Compound; System; Functional; Remark; Result
a free-standing (010) film of 6 cation layers cut from monoclinic (P21/c) HfO2; with 2 HF taken up on each face per 26 Å² cell; r2SCAN+rVV10; "not checked against measurements; sensitive to the arrangement of H; the k-mesh can miss a band edge"; Eea relative to the bulk conduction-band edge (mean of both sides) 3.00 eV
a free-standing (112) film of 8 cation layers cut from tetragonal (P42/nmc) Hf0.5Zr0.5O2; indexed on a 3.6 × 3.6 × 5.2 Å cell, Hf and Zr in alternate planes, at -1.5% biaxial strain, bare; r2SCAN+rVV10; "not checked against measurements; the k-mesh can miss a band edge"; "electron affinity χ referenced to the bulk CBM on the side with the higher vacuum level 2.42 eV; depth of the bulk conduction band minimum below vacuum on the lower-vacuum-level side 2.36 eV"